DFT results

orthorhombic WIrO₄ (Cmmm) | GGA-PBEsol | unit-cell parameter a 6.539 angstrom | unit-cell edge length b 6.687 angstrom | lattice parameter c 3.017 angstrom | density ρ 11.08 g/cm^3 | average nearest-neighbour interatomic distance 1.970 angstrom | shortest interatomic distance 1.929 angstrom
orthorhombic lithium chloride (Immm), Se replacing Cl, under +1.5% of biaxial strain in the (110) plane, 1 in 27 | GGA-PBEsol | unit-cell parameter a 3.560 angstrom | unit-cell edge length b 3.632 angstrom | lattice parameter c 5.137 angstrom | ⟨dNN⟩ (dopant site, 6-fold coordination) 2.632 angstrom | volumetric strain based on volume per atom -0.071 %
rhombohedral Cd₂Zn₅O₇ (R3m), N replacing O (site 5 of 7), 4.76% N | GGA-PBE | unit-cell parameter a 3.341 angstrom | lattice parameter c 58.52 angstrom | ⟨dNN⟩ (dopant site, 4-fold coordination) 1.968 angstrom | volumetric strain based on volume per atom -0.173 %
CsRbZrCl6 (F-43m) | GGA-PBE | unit-cell parameter a 10.57 angstrom
orthorhombic caustic soda (Pbcm), Cd replacing Na, 1 in 8 | GGA-PBEsol | unit-cell parameter a 3.128 angstrom | unit-cell edge length b 6.209 angstrom | lattice parameter c 6.308 angstrom | ⟨dNN⟩ (dopant site, 12-fold coordination) 2.615 angstrom | volumetric strain based on volume per atom 7.254 %
trigonal PtSTe (P3m1) | GGA-PBE | unit-cell parameter a 3.864 angstrom | lattice parameter c 5.045 angstrom | density ρ 9.030 g/cm^3 | average nearest-neighbour interatomic distance 2.559 angstrom | shortest interatomic distance 2.516 angstrom
monoclinic Ge₆Si (C2/m), As replacing Ge (site 3 of 6), 1 in 36 | r²SCAN | unit-cell parameter a 6.928 angstrom | unit-cell edge length b 4.002 angstrom | lattice parameter c 22.90 angstrom | ⟨dNN⟩ (dopant site, 4-fold coordination) 2.505 angstrom | volumetric strain based on volume per atom 0.831 %
hexagonal NiCu (P-6m2) | GGA-PBEsol (remark: doubtful) | unit-cell parameter a 2.471 angstrom | lattice parameter c 20.46 angstrom
trigonal Zn₆S₃SeTe₂ (P3m1) | GGA-PBE | unit-cell parameter a 4.057 angstrom | lattice parameter c 19.91 angstrom
monoclinic CrMnB₈ (C2/m) | GGA-PBE | unit-cell parameter a 6.149 angstrom | unit-cell edge length b 4.709 angstrom | lattice parameter c 5.774 angstrom | density ρ 4.352 g/cm^3 | average nearest-neighbour interatomic distance 1.794 angstrom | conventional unit cell angle β 118.0 deg
trigonal indium monoantimonide (P3m1), Ge replacing In, 1 in 18 | GGA-PBE | unit-cell parameter a 4.689 angstrom | lattice parameter c 7.642 angstrom | ⟨dNN⟩ (dopant site, 4-fold coordination) 2.770 angstrom | volumetric strain based on volume per atom -0.533 %
orthorhombic scandium monosulphide (Immm) | GGA-PBE | unit-cell parameter a 3.691 angstrom | unit-cell edge length b 3.695 angstrom | lattice parameter c 5.218 angstrom | density ρ 3.593 g/cm^3 | average nearest-neighbour interatomic distance 2.609 angstrom | mean bond length at the S site for 6-fold coordination 2.611 angstrom; vs measured: ScS (Fm-3m): density = 3.59 g/cm³ (pycnometry)
orthorhombic ordered W₀.₅Mo₀.₅S₂ (Pmmn) | PBE+D3(BJ) | unit-cell parameter a 3.152 angstrom | unit-cell edge length b 12.10 angstrom | lattice parameter c 5.459 angstrom | density ρ 6.509 g/cm^3 | average nearest-neighbour interatomic distance 2.402 angstrom | mean interlayer distance 6.050 angstrom
hexagonal MoRu (P-6m2), W replacing Mo, 1 in 18 | r²SCAN | unit-cell parameter a 2.753 angstrom | lattice parameter c 4.429 angstrom | ⟨dNN⟩ (dopant site, 12-fold coordination) 2.740 angstrom | volumetric strain based on volume per atom 0.065 %
pyrite-type palladium diarsenide, Sn replacing As, 1 in 16 | GGA-PBE | unit-cell parameter a 6.112 angstrom | ⟨dNN⟩ (dopant site, 4-fold coordination) 2.639 angstrom | volumetric strain based on volume per atom 1.785 %
rhombohedral InAlO₃ (R32) | GGA-PBE | unit-cell parameter a 5.238 angstrom | lattice parameter c 13.77 angstrom | density ρ 5.778 g/cm^3 | average nearest-neighbour interatomic distance 1.993 angstrom | mean bond length at the In site for 6-fold coordination 2.200 angstrom
cubic Ag₃Ga (Pm-3m) | r²SCAN | unit-cell parameter a 4.079 angstrom
antifluorite dimagnesium silicide | GGA-PBEsol | unit-cell parameter a 6.324 angstrom; vs measured: a = 6.351 Å (CaF2 type, 300 K)
BaS2 (C2/c), As substituting for S, 25% As | GGA-PBE | unit-cell parameter a 9.209 angstrom | unit-cell edge length b 4.889 angstrom | lattice parameter c 9.324 angstrom | mean dopant–nearest-neighbour distance 2.269 angstrom | volumetric strain based on volume per atom 4.376 %
monoclinic Ge₂BiSbTe₅ (Cm), As replacing Te (site 4 of 5), 1 in 20 | GGA-PBEsol | unit-cell parameter a 13.44 angstrom | unit-cell edge length b 6.013 angstrom | lattice parameter c 9.462 angstrom | ⟨dNN⟩ (dopant site, 5-fold coordination) 2.833 angstrom | volumetric strain based on volume per atom -1.323 %
PdSe2 (Pa-3), Bi substituting for Se, 6.25% Bi | rVV10 | unit-cell parameter a 6.371 angstrom | ⟨dNN⟩ (dopant site, 4-fold coordination) 2.763 angstrom | volumetric strain based on volume per atom 1.653 %
hexagonal TaMo₃S₈ (P-6m2), P replacing S (site 3 of 4), 1 in 24 | r²SCAN+D3(BJ) | unit-cell parameter a 3.218 angstrom | lattice parameter c 24.35 angstrom | ⟨dNN⟩ (dopant site, 3-fold coordination) 2.408 angstrom | volumetric strain based on volume per atom -0.284 %
TiVP2S6 (C2) | PBE+D3(BJ) (remark: doubtful) | unit-cell parameter a 5.822 angstrom | unit-cell edge length b 10.09 angstrom | lattice parameter c 6.499 angstrom | density ρ 3.219 g/cm^3 | average nearest-neighbour interatomic distance 2.137 angstrom | conventional unit cell angle β 107.4 deg
orthorhombic WMo₂ReS₈ (Imm2) | PBE+D3(BJ) | unit-cell parameter a 3.140 angstrom | unit-cell edge length b 24.12 angstrom | lattice parameter c 5.450 angstrom